{"compound": "Ti2RuCu", "space_group": "P4/mmm", "method": "MACE-MPA-0 (machine-learned potential)", "bulk modulus B [GPa]": 144}
{"compound": "cubic strontium titanium trioxide", "method": "LDA", "bulk modulus B [GPa]": 201, "observed": "bulk modulus 174.1 GPa (perovskite, cubic, 298 K, adiabatic, from single-crystal elastic constants, ultrasonic pulse)"}
{"compound": "NiPd5Si3", "space_group": "Amm2, no. 38", "method": "MACE-MPA-0 (machine-learned potential)", "bulk modulus B [GPa]": 165}
{"compound": "ZnInPS", "space_group": "R3m", "method": "PBEsol", "bulk modulus B [GPa]": 68}
{"compound": "In3GaAsBi3", "space_group": "Pmm2", "method": "PET-OMat-S (machine-learned potential)", "bulk modulus B [GPa]": 34}
{"compound": "LiNa3S4", "space_group": "P-3m1, no. 164", "method": "SevenNet-l3i5+D3(BJ) (machine-learned potential)", "bulk modulus B [GPa]": 31}
{"compound": "CsCl-type InLa", "method": "r2SCAN+rVV10", "bulk modulus B [GPa]": 54}
{"compound": "SnNi2Mg", "space_group": "Fm-3m, no. 225", "method": "r²SCAN", "bulk modulus B [GPa]": 130}
{"compound": "CsLiTa2O6", "space_group": "P4/mmm", "method": "SevenNet-l3i5 (machine-learned potential)", "bulk modulus B [GPa]": 183}
{"compound": "MgLiP", "space_group": "P-62m", "method": "PBE", "bulk modulus B [GPa]": 59}
{"compound": "B2AlP3", "space_group": "Imm2, no. 44", "method": "SevenNet-l3i5 (machine-learned potential)", "bulk modulus B [GPa]": 152}
{"compound": "MgCd3Se2Te2", "space_group": "P3m1, no. 156", "method": "SevenNet-l3i5+D3(BJ) (machine-learned potential)", "bulk modulus B [GPa]": 43}
{"compound": "B2 nickel monoaluminide", "space_group": "Pm-3m, no. 221", "method": "PBE", "bulk modulus B [GPa]": 158, "observed": "bulk modulus 166 GPa"}
{"compound": "NiSe (nickel monoselenide)", "space_group": "P4_2/mmc, no. 131", "method": "PBEsol", "bulk modulus B [GPa]": 93}
{"compound": "Al (aluminium)", "method": "r²SCAN", "bulk modulus B [GPa]": 93, "observed": "bulk modulus 70 GPa (approximate)"}
{"compound": "Mo5ZrN6", "space_group": "C2/m, no. 12", "method": "PET-OMAD-S (machine-learned potential)", "bulk modulus B [GPa]": 322}
{"compound": "Mn2CuLiO4", "space_group": "P-1, no. 2", "method": "PET-OMat-S (machine-learned potential)", "bulk modulus B [GPa]": 101}
{"compound": "CoRuB2", "space_group": "P2_1/m, no. 11", "method": "MACE-MPA-0 (machine-learned potential)", "bulk modulus B [GPa]": 323}
{"compound": "Cu4Br3Cl", "space_group": "Pm-3m", "method": "PET-MAD-S 1.6 (machine-learned potential)", "bulk modulus B [GPa]": 66}
{"compound": "Pb2SnHfO6", "space_group": "P4/mmm", "method": "MACE-MPA-0 (machine-learned potential)", "bulk modulus B [GPa]": 158}
{"compound": "Ba2Ag2PBi", "space_group": "P-6m2, no. 187", "method": "PBEsol", "bulk modulus B [GPa]": 47}
{"compound": "SI2 (sulfur diiodide)", "space_group": "P4_2/mnm, no. 136", "system": "keeping the SeI2 lattice", "method": "LDA", "bulk modulus B [GPa]": 8}
{"compound": "YGaLu2O6", "space_group": "P-6m2, no. 187", "method": "MACE-MPA-0+D3(BJ) (machine-learned potential)", "bulk modulus B [GPa]": 153}
{"compound": "ZnMgO2", "space_group": "Pmn2_1, no. 31", "method": "MACE-MPA-0 (machine-learned potential)", "bulk modulus B [GPa]": 125}
{"compound": "CoCu", "space_group": "Fd-3m", "method": "MEAM (force field)", "bulk modulus B [GPa]": 196}
{"compound": "Al4Sn", "space_group": "I4/mmm, no. 139", "method": "MACE-MPA-0 (machine-learned potential)", "bulk modulus B [GPa]": 59}
{"compound": "TiN (titanium(III) nitride)", "method": "AM05", "bulk modulus B [GPa]": 304, "observed": "bulk modulus 318 GPa (rock-salt)"}
{"compound": "VRb4S4", "space_group": "P-43m, no. 215", "method": "MACE-MPA-0 (machine-learned potential)", "bulk modulus B [GPa]": 9}
{"compound": "Ga4TeSe2S", "space_group": "P3m1, no. 156", "method": "SevenNet-l3i5+D3(BJ) (machine-learned potential)", "bulk modulus B [GPa]": 24}
{"compound": "LaMn2SbBi", "space_group": "P3m1, no. 156", "method": "MACE-MPA-0 (machine-learned potential)", "bulk modulus B [GPa]": 47}
{"compound": "double perovskite ScBa2SbO6", "method": "MACE-MPA-0 (machine-learned potential)", "bulk modulus B [GPa]": 137}
{"compound": "SnSe2 (stannic selenide)", "space_group": "Pa-3, no. 205", "method": "PBE", "remark": "doubtful: the cell is unstable against strain in DFT", "bulk modulus B [GPa]": 35}